First-principles data

Q: What does HSE06+D3 give for an atomically thin sheet of PoHgSe₂ in No. 12 (4 layers)?
A: The ionization potential is 5.36 eV.